| compound | space group | functional | result |
|---|---|---|---|
| AgAu₅Zn | P4/mmm | r²SCAN | electric field gradient Vzz at Ag 0.00 ×10²¹ V/m²; electric field gradient Vzz at Zn -1.18 ×10²¹ V/m²; EFG asymmetry (Zn) 0.00; magnitude of the Zn quadrupole coupling constant 3.48 MHz; highest nuclear quadrupole resonance frequency of zinc 1.04 MHz |
| Na₄CoRh₃O₈ | R3̄m | HSE | calculated bandgap 3.0 eV |